RPBE on rescaled r²SCAN geometries run on Mo (Im-3m), (100) cleavage through a layer of substitutional Te on Mo sites, tellurium sheet concentration 2.52/nm², equivalent to 1 in every 4 primitive planar cells, neutral supercell, split at an interlayer distance of 1.58 Å (remark: not checked against measurements; may be of another magnetic state) finished: change in rigid work of separation per Te atom relative to the pure crystal = -3.32 eV, peak cohesive stress in unrelaxed cleavage, approximated by the stress at r2SCAN's peak-stress opening = 30.1 GPa, relative change in maximum cleavage stress with respect to the pristine crystal, estimated at the separation where the r²SCAN traction peaks = -18.8 %